We ran SCAN+rVV10 on Pt substituting for Ni in Ni2GeO4 (space group I41/amd) (1 in 8) (remark: doubtful: it includes the strain energy of another functional's geometry) and found that its substitutional energy is 4.6 eV.

We ran r2SCAN on YNiAl4Ge2 (space group R-3m) and found that its formation enthalpy is -0.6 eV/atom.

When RhAl3 (space group P63/mmc) is calculated with PET-OMAD-S (machine-learned potential), the volume is 15 Å^3/atom.

We ran HSE06 on a neutral arsenic vacancy (V_As) (next to 6 Cu and 1 Mg) in MgCuAs (space group P3m1) (relative to the pure elements, supercell of 54 atoms) (remark: doubtful: it includes the strain energy of another functional's geometry) and found that its E_form is 2.3 eV.

We ran PBEsol on a neutral Sc vacancy in ScCoZn (space group P31m) (27-atom cell) and found that its density of states N(E) averaged over approximately E_F ± 0.4 eV is 0.806 states/eV per atom, its spin polarization ratio near the Fermi energy is -11.28 %, its net μ_spin per cell is 1.792 μB and its maximum atom-resolved spin moment is 1.097 μB.

We ran LDA on ordered PdTe1.25S0.75 (space group P3m1) and found that its density of states N(E) averaged over approximately E_F ± 0.4 eV is 0.460 states/eV per atom.

We ran r2SCAN+D3(BJ) on a (11-20)-oriented K2CuIrH6 surface (space group P-3m1) (d_slab = 8.4 Å) and found that its electron affinity (EA) is 2.0 eV.

We ran MS1 on B2AsP (space group Pmc21) and found that its volume is 13 Å^3/atom.

We ran PBEsol on Al2MoO6 (space group P42/mnm) and found that its harmonic mean of the directional hole effective masses is 1.713 m_e, its Hill-averaged shear modulus G_H is 125.8 GPa, its Young's modulus E in the Hill approximation is 318.0 GPa, its elastic constant C11 is 303.8 GPa and its elastic constant C12 is 196.9 GPa.

We ran PBEsol on La2Ag3GaAl4 (space group P-4m2) and found that its density of states N(E) averaged over approximately E_F ± 0.4 eV is 0.481 states/eV per atom.

We ran r2SCAN on Sn3AsTe2 (space group P-1) and found that its density of states N(E) averaged over approximately E_F ± 0.4 eV is 0.403 states/eV per atom.

We ran HSE06 on ScPdIn2 (space group C2/m) and found that its density of states N(E) averaged over approximately E_F ± 0.2 eV is 0.504 states/eV per atom.